Computed values

compound	system	functional	remark	Voronoi spin population of the atom [electrons]
monoclinic HfO2	Sn–Ta defect pair (Sn_Hf–Ta_Hf), charge 0, spin 1/2, about C1 symmetry, nucleus: Hf with 7 O at 2.05 to 2.24 Å, 3.96 Å from the atom with the most spin	r²SCAN on HSE06 geometries	this charge is never the stable one	0.006